Simulation summary

Calculations on gaseous TiH(iPr)3 (name: hydridotriisopropyltitanium) with ωB97X-D3(BJ) yield a maximum C-Ti-H angle of 113 °.